Computed values

Formula, Space group, Functional, Bulk elastic modulus [GPa]
ZrAuCu, No. 187, MACE-MPA-0 (machine-learned potential), 135
RuCo2PtAl4, R-3m, DFT (r2SCAN), 205
CdSnAsP, No. 24, SevenNet-0 (machine-learned potential), 51
ScSiGeTaO8, I-4m2, DFT (PBEsol), 220